Task: estimate the r2SCAN+rVV10 result for La₂SiO₅ (lanthanum oxyorthosilicate) (space group C2/c, No. 15).
Answer: G-modulus 46 GPa and Young's modulus (Y) 115 GPa

Q: What does r2SCAN+U give for sarcopside-type ferrous phosphate?
A: The G-modulus is 43 GPa and the Young's modulus (Y) is 113 GPa.

Q: What does r2SCAN give for VNiP (space group Pnma, No. 62)?
A: The G-modulus is 107 GPa and the Young's modulus (Y) is 268 GPa.

Q: What does PBEsol give for BaCaAg (space group P2₁/c, No. 14)?
A: The G-modulus is 10 GPa and the Young's modulus (Y) is 25 GPa.

Task: estimate the r2SCAN result for Y4Ga2O (space group I4/mmm).
Answer: G-modulus 52 GPa and Young's modulus (Y) 127 GPa

Q: What does r2SCAN give for Y₂AlGe₃ (space group Pnma, No. 62)?
A: The G-modulus is 45 GPa and the Young's modulus (Y) is 113 GPa.

Task: estimate the r2SCAN result for MnCr₂Se₂S₂ (space group F4̄3m, No. 216).
Answer: G-modulus 33 GPa and Young's modulus (Y) 87 GPa

Task: estimate the r2SCAN+rVV10 result for tetragonal BaO2 (space group I4/mmm).
Answer: G-modulus 42 GPa and Young's modulus (Y) 107 GPa

Task: estimate the r2SCAN result for TaFe₄Ir (space group P3m1, No. 156).
Answer: G-modulus 81 GPa and Young's modulus (Y) 214 GPa

Q: What does r2SCAN give for ZnInAlS₄ (space group I4̄, No. 82)?
A: The G-modulus is 25 GPa and the Young's modulus (Y) is 63 GPa.

Task: estimate the r2SCAN result for Y4Ni3Rh (space group Pmm2).
Answer: G-modulus 26 GPa and Young's modulus (Y) 71 GPa

Task: estimate the r2SCAN result for LaIn₄ (space group Imma, No. 74).
Answer: G-modulus 25 GPa and Young's modulus (Y) 65 GPa

Q: What does r2SCAN+rVV10 give for LiSb₄Se₇ (space group P3̄m1, No. 164)?
A: The G-modulus is 19 GPa and the Young's modulus (Y) is 49 GPa.

Q: What does r2SCAN+rVV10 give for NiAs-type magnesium selenide (space group P6₃/mmc, No. 194)?
A: The G-modulus is 39 GPa and the Young's modulus (Y) is 98 GPa.

Task: estimate the r2SCAN+U result for orthorhombic chromium molybdate.
Answer: G-modulus 34 GPa and Young's modulus (Y) 81 GPa

Task: estimate the r2SCAN+D4 result for 1T-rhodium ditelluride.
Answer: G-modulus 21 GPa and Young's modulus (Y) 57 GPa

Task: estimate the r2SCAN+U+rVV10 result for Cu2Mg(PO4)2 (space group P1).
Answer: G-modulus 52 GPa and Young's modulus (Y) 132 GPa

Q: What does r2SCAN+rVV10 give for TlBiP2Se6 (space group P21/c)?
A: The G-modulus is 13 GPa and the Young's modulus (Y) is 33 GPa.

Task: estimate the r2SCAN+U result for Cu₃V₂O₈ (copper(II) orthovanadate) (space group P1̄, No. 2).
Answer: G-modulus 50 GPa and Young's modulus (Y) 128 GPa

Q: What does r2SCAN give for K₄BeAs₂ (space group R3̄m, No. 166)?
A: The G-modulus is 8 GPa and the Young's modulus (Y) is 20 GPa.

Q: What does PBEsol give for Ca2Rh3Au (space group R-3m)?
A: The G-modulus is 60 GPa and the Young's modulus (Y) is 157 GPa.

Q: What does r2SCAN+rVV10 give for Ba2Sn3O8 (space group C2/m)?
A: The G-modulus is 36 GPa and the Young's modulus (Y) is 98 GPa.

Task: estimate the r2SCAN+U result for cubic zirconium vanadate (space group Pa3̄, No. 205).
Answer: G-modulus 32 GPa and Young's modulus (Y) 84 GPa

Q: What does r2SCAN give for Tm₂CdIn₅ (space group Pbam, No. 55)?
A: The G-modulus is 37 GPa and the Young's modulus (Y) is 94 GPa.

Q: What does r2SCAN give for Sc5Si2Te2 (space group Cmce)?
A: The G-modulus is 48 GPa and the Young's modulus (Y) is 119 GPa.

Task: estimate the r2SCAN result for KB₆ (potassium hexaboride) (space group Pm3̄m, No. 221).
Answer: G-modulus 113 GPa and Young's modulus (Y) 266 GPa

Q: What does r2SCAN give for Zr₂NiRu (space group Fm3̄m, No. 225)?
A: The G-modulus is 48 GPa and the Young's modulus (Y) is 132 GPa.

Task: estimate the r2SCAN result for Zn₂GeSe₄ (space group I4̄, No. 82).
Answer: G-modulus 27 GPa and Young's modulus (Y) 67 GPa

Task: estimate the r2SCAN result for V₂SiC (space group P6₃/mmc, No. 194).
Answer: G-modulus 130 GPa and Young's modulus (Y) 326 GPa

Task: estimate the r2SCAN result for Sc5O6 (space group C2/m).
Answer: G-modulus 106 GPa and Young's modulus (Y) 264 GPa

Q: What does r2SCAN+rVV10 give for CaSn₂As₂ (space group R3̄m, No. 166)?
A: The G-modulus is 36 GPa and the Young's modulus (Y) is 86 GPa.

Q: What does r2SCAN+rVV10 give for ScMgSbTe (space group P6₃mc, No. 186)?
A: The G-modulus is 30 GPa and the Young's modulus (Y) is 78 GPa.